Computed values

At the r2SCAN meta-GGA level, Ca3Fe4LaSi4 (P4mm, no. 99) shows a density of 4.19 g/cm³, an energy above competing phases of 82 meV/atom, a cohesive energy of 4.35 eV/atom and a states at Fermi level of 0.47 per eV per atom.